First-principles data

Task: estimate the r²SCAN result for Ba5Si in P4/mmm.
Answer: DOS within ~0.2 eV of E$_F$ 1.364 states/eV per atom, shear modulus (VRH average) 4.65 GPa, VRH Young's modulus 12.32 GPa, elastic modulus C$_{11}$ 23.94 GPa, elastic modulus C$_{12}$ 8.66 GPa and elastic modulus C$_{13}$ 6.76 GPa

In the lab, Xe (solid) shows a band gap of 9.3 eV (direct).
Task: estimate the evGW0@r²SCAN result for Xe in Im$\bar{3}$m.
Answer: computed electronic band gap 10.2 eV

Task: estimate the PET-OMat-S (machine-learned potential) result for Hf4CuNi3Ge8 in I-42m.
Answer: elastic modulus C$_{44}$ 85.72 GPa, isotropic Poisson ratio (VRH) 0.277, polycrystalline P-wave velocity 4.668 km s⁻¹, shear sound speed (polycrystalline) 2.593 km s⁻¹ and θ$_D$ from the mean sound velocity 340.5 K

Q: What does vdW-DF-C09 give for the Ru-Mo-Al-Co compound Ru$_2$MoAl$_7$Co in Cm?
A: The computed electronic band gap is 0.0 eV.